Calculated properties

formula & symmetry & system & theory & remark & result \\
\hline
TaWNb2P4 & Fmm2 & - & DFT-PBEsol & - & Debye temperature (elastic) 515.2 K \\
In2Ti2O7 & C2/m & - & MACE-MPA-0 (machine-learned potential) & - & cell volume per atom 14 Å^3/atom \\
tetragonal Mn3Ge & I4/mmm & - & DFT-r2SCAN & not the ground state; doubtful & N(E) within ~0.2 eV of E_F 0.329 states/eV per atom \\
Sn2Se3S & Fmm2 & on the lattice of Pb2Se3S & DFT-PBEsol & - & mean distance to the closest neighbouring atom 2.582 angstrom; Sn-site bond length averaged over the 8 nearest neighbours 3.127 angstrom \\